{"formula": "Bi2 Ge1 S1 Te3", "case": "two-dimensional crystal, uniaxial strain of +4.5% in the sheet plane, transverse to the shortest primitive vector", "xc": "DFT-HSE06", "remark": "doubtful: the step to a band edge, which was taken from another method's bands, may not hold here", "ionization potential [eV]": 5.6}
{"formula": "Ga6 S3 Se2 Te1", "case": "two-dimensional crystal, uniaxial ε = -0.8% along the shortest lattice translation", "xc": "DFT-PBEsol", "remark": "doubtful", "ionization potential [eV]": 6.0}
{"formula": "ordered In2S0.5Se2.5", "case": "two-dimensional crystal", "xc": "DFT-PBE", "ionization potential [eV]": 6.2}
{"formula": "B1 Sb1", "case": "two-dimensional crystal", "xc": "DFT-PBE", "ionization potential [eV]": 4.5}
{"formula": "Al6 S1 Se5", "case": "two-dimensional crystal", "xc": "DFT-PBEsol", "ionization potential [eV]": 5.9}
{"formula": "In1 S1", "case": "two-dimensional crystal", "xc": "HSE06@PBE", "ionization potential [eV]": 6.9}
{"formula": "SnGeAs4Se8", "case": "sheet", "xc": "DFT-HSE06", "remark": "doubtful: the step to a band edge, which was taken from another method's bands, may not hold here", "ionization potential [eV]": 5.4}
{"formula": "Bi1 Sb1 Se3", "case": "two-dimensional crystal", "xc": "DFT-PBEsol", "ionization potential [eV]": 5.7}
{"formula": "WCrO6", "case": "sheet", "xc": "DFT-PBEsol", "remark": "doubtful", "ionization potential [eV]": 8.9}
{"formula": "Ge1 Se1", "case": "two-dimensional crystal", "xc": "HSE06@PBE", "ionization potential [eV]": 4.4}
{"formula": "F4 Ge1", "case": "two-dimensional crystal", "xc": "DFT-PBE", "ionization potential [eV]": 10.6}
{"formula": "ordered Hf0.5Zr0.5PI", "case": "two-dimensional crystal", "xc": "DFT-PBEsol", "remark": "doubtful", "ionization potential [eV]": 6.4}
{"formula": "ordered InSe0.75S0.25", "case": "two-dimensional crystal, under an in-plane biaxial strain of +1%", "xc": "HSE06@PBE", "remark": "doubtful", "ionization potential [eV]": 6.4}
{"formula": "Ge1 S1", "case": "two-dimensional crystal", "xc": "DFT-HSE06", "ionization potential [eV]": 4.8}
{"formula": "Bi2 Sr1 Te4", "case": "two-dimensional crystal", "xc": "DFT-r2SCAN", "ionization potential [eV]": 5.8}
{"formula": "TiPt2S2Se4", "case": "sheet", "xc": "DFT-HSE06", "remark": "doubtful", "ionization potential [eV]": 6.1}